First-principles data

When a free-standing rock-salt (Fm-3m) MgO(100) slab with 7 cation layers (3×3 cell, bare, 1 Zn_Mg per 79 Å² cell, dopants in the outermost cation layer) is calculated with r²SCAN+rVV10 (remark: this method missed its lab check), the E_seg relative to the middle of the film (negative means favorable) is -0.156 eV per Zn.

We ran one-shot HSE06 on r²SCAN+rVV10 orbitals and geometries on a free-standing (101) slab of tetragonal (P42/nmc) ZrO2 with 6 cation layers (indexed with a = 3.6 Å, b = 3.6 Å, c = 5.2 Å, no adsorbates, Zn-doped in the first cation layer, 1 Zn on Zr sites and 1 O vacancy per 45 Å² cell) (remark: the same calculation in r2SCAN+rVV10 missed its lab check; the doped film is only metastable; the doped film is only metastable with the dopants in the middle; includes a rearrangement of a face with the dopants in the middle) and found that its E_seg relative to the middle of the film (negative means favorable) is -1.324 eV per Zn.